DFT results

compound & space group & functional & result \\
\hline
tetragonal MgIn4Ga4 & I4/mmm & DFT-r2SCAN & In 5s partial density of states at the Fermi level per eV per In atom 0.13; In 5p partial density of states at the Fermi level per eV per In atom 0.24; Ga 4s partial density of states at the Fermi level per eV per Ga atom 0.11; Ga 4p partial density of states at the Fermi level per eV per Ga atom 0.27 \\
cubic ScCo2Al & Fm-3m & DFT-r2SCAN & Sc 3d partial density of states at the Fermi level per eV per Sc atom 0.23; Co 3d partial density of states at the Fermi level per eV per Co atom 0.31; Al 3p partial density of states at the Fermi level per eV per Al atom 0.22 \\
orthorhombic PuTcB4 & Pbam & DFT-r2SCAN & Pu 6d partial density of states at the Fermi level per eV per Pu atom 0.19; Pu 5f partial density of states at the Fermi level per eV per Pu atom 1.88; Tc 4d partial density of states at the Fermi level per eV per Tc atom 0.69; B 2p partial density of states at the Fermi level per eV per B atom 0.081 \\
orthorhombic CaThGa3 & Cmcm & DFT-r2SCAN & Ca 3d partial density of states at the Fermi level per eV per Ca atom 0.35; Th 6d partial density of states at the Fermi level per eV per Th atom 0.77; Th 5f partial density of states at the Fermi level per eV per Th atom 0.17; Ga 4s partial density of states at the Fermi level per eV per Ga atom 0.008; Ga 4p partial density of states at the Fermi level per eV per Ga atom 0.22 \\
rhombohedral PbSn2As2 & R-3m & r²SCAN+rVV10 & Pb 6s partial density of states at the Fermi level per eV per Pb atom 0.020; Pb 6p partial density of states at the Fermi level per eV per Pb atom 0.34; Sn 5s partial density of states at the Fermi level per eV per Sn atom 0.079; Sn 5p partial density of states at the Fermi level per eV per Sn atom 0.18; As 4s partial density of states at the Fermi level per eV per As atom 0.043; As 4p partial density of states at the Fermi level per eV per As atom 0.14 \\
rhombohedral AgZnIn2 & R-3m & DFT-r2SCAN & Ag 4d partial density of states at the Fermi level per eV per Ag atom 0.047; Zn 3d partial density of states at the Fermi level per eV per Zn atom 0.006; In 5s partial density of states at the Fermi level per eV per In atom 0.097; In 5p partial density of states at the Fermi level per eV per In atom 0.35 \\
tetragonal Y2CoNi3P4 & P-4m2 & DFT-r2SCAN & Y 4d partial density of states at the Fermi level per eV per Y atom 0.21; Co 3d partial density of states at the Fermi level per eV per Co atom 0.23; Ni 3d partial density of states at the Fermi level per eV per Ni atom 0.20; P 3p partial density of states at the Fermi level per eV per P atom 0.14 \\
YMgCu & C2/m & DFT-r2SCAN & Y 4d partial density of states at the Fermi level per eV per Y atom 1.24; Cu 3d partial density of states at the Fermi level per eV per Cu atom 0.080 \\
orthorhombic Y2Fe3Rh2B4 & Fmmm & DFT-r2SCAN & Y 4d partial density of states at the Fermi level per eV per Y atom 0.15; Fe 3d partial density of states at the Fermi level per eV per Fe atom 0.30; Rh 4d partial density of states at the Fermi level per eV per Rh atom 0.067; B 2p partial density of states at the Fermi level per eV per B atom 0.047 \\
Y3Pt7Au2 & R-3m & DFT-r2SCAN & Y 4d partial density of states at the Fermi level per eV per Y atom 0.47; Pt 5d partial density of states at the Fermi level per eV per Pt atom 0.45; Au 5d partial density of states at the Fermi level per eV per Au atom 0.098 \\
hexagonal YCo6P4 & P-6m2 & DFT-r2SCAN & Y 4d partial density of states at the Fermi level per eV per Y atom 0.17; Co 3d partial density of states at the Fermi level per eV per Co atom 0.42; P 3p partial density of states at the Fermi level per eV per P atom 0.14 \\
tetragonal Sr3LaAg4 & P4/mmm & DFT-r2SCAN & Sr 4d partial density of states at the Fermi level per eV per Sr atom 1.02; La 5d partial density of states at the Fermi level per eV per La atom 1.37; La 4f partial density of states at the Fermi level per eV per La atom 0.16; Ag 4d partial density of states at the Fermi level per eV per Ag atom 0.051 \\
orthorhombic SrLaAu2Ge2 & Imm2 & DFT-r2SCAN & Sr 4d partial density of states at the Fermi level per eV per Sr atom 0.37; La 5d partial density of states at the Fermi level per eV per La atom 0.72; La 4f partial density of states at the Fermi level per eV per La atom 0.088; Au 5d partial density of states at the Fermi level per eV per Au atom 0.12; Ge 4s partial density of states at the Fermi level per eV per Ge atom 0.014; Ge 4p partial density of states at the Fermi level per eV per Ge atom 0.68 \\
MgZr6Zn & P4/mmm & DFT-r2SCAN & Zr 4d partial density of states at the Fermi level per eV per Zr atom 0.86; Zn 3d partial density of states at the Fermi level per eV per Zn atom 0.013 \\
tetragonal La2Pd4Sn3Ge & P-4m2 & DFT-r2SCAN & Ge 4p partial density of states at the Fermi level per eV per Ge atom 0.33 \\
ZrTaRu & Cmcm & DFT-r2SCAN & Zr 4d partial density of states at the Fermi level per eV per Zr atom 0.33; Ta 5d partial density of states at the Fermi level per eV per Ta atom 0.44; Ru 4d partial density of states at the Fermi level per eV per Ru atom 0.17 \\
Y2Re3Si5 & P4/mnc & DFT-r2SCAN & Y 4d partial density of states at the Fermi level per eV per Y atom 0.35; Re 5d partial density of states at the Fermi level per eV per Re atom 0.61; Si 3p partial density of states at the Fermi level per eV per Si atom 0.12 \\
orthorhombic CaAu2Ga4 & Pnma & DFT-r2SCAN & Ca 3d partial density of states at the Fermi level per eV per Ca atom 0.27; Au 5d partial density of states at the Fermi level per eV per Au atom 0.081; Ga 4s partial density of states at the Fermi level per eV per Ga atom 0.077; Ga 4p partial density of states at the Fermi level per eV per Ga atom 0.30 \\
rhombohedral Sc4MgCu2Ag & R-3m & DFT-r2SCAN & Sc 3d partial density of states at the Fermi level per eV per Sc atom 1.05; Cu 3d partial density of states at the Fermi level per eV per Cu atom 0.12; Ag 4d partial density of states at the Fermi level per eV per Ag atom 0.053 \\
La3SnN & Pm-3m & r²SCAN+rVV10 & La 5d partial density of states at the Fermi level per eV per La atom 0.77; La 4f partial density of states at the Fermi level per eV per La atom 0.12; Sn 5s partial density of states at the Fermi level per eV per Sn atom 0.012; Sn 5p partial density of states at the Fermi level per eV per Sn atom 0.23; N 2p partial density of states at the Fermi level per eV per N atom 0.054 \\
Zr5Mo & P4/mmm & DFT-r2SCAN & Zr 4d partial density of states at the Fermi level per eV per Zr atom 1.25; Mo 4d partial density of states at the Fermi level per eV per Mo atom 1.51 \\
tetragonal SrIrSiN & P4/nmm & DFT-r2SCAN & Sr 4d partial density of states at the Fermi level per eV per Sr atom 0.050; Ir 5d partial density of states at the Fermi level per eV per Ir atom 0.16; Si 3p partial density of states at the Fermi level per eV per Si atom 0.043; N 2p partial density of states at the Fermi level per eV per N atom 0.046 \\
orthorhombic LaIrIn3 & Pnma & DFT-r2SCAN & La 5d partial density of states at the Fermi level per eV per La atom 0.48; La 4f partial density of states at the Fermi level per eV per La atom 0.088; Ir 5d partial density of states at the Fermi level per eV per Ir atom 0.38; In 5s partial density of states at the Fermi level per eV per In atom 0.029; In 5p partial density of states at the Fermi level per eV per In atom 0.25 \\
monoclinic Y2Sc3Sn4 & P21/c & DFT-r2SCAN & Y 4d partial density of states at the Fermi level per eV per Y atom 0.48; Sc 3d partial density of states at the Fermi level per eV per Sc atom 0.72; Sn 5s partial density of states at the Fermi level per eV per Sn atom 0.016; Sn 5p partial density of states at the Fermi level per eV per Sn atom 0.24 \\